Calculated properties

According to PBE+U, F12 Fe1 P2 [I-42d, No. 122] has a formation energy of -2.84 eV/atom.

At the MACE-MPA-0 (machine-learned potential) level, Al1 Cu1 Mn6 [P4/mmm, No. 123] shows a formation energy of 0.02 eV/atom.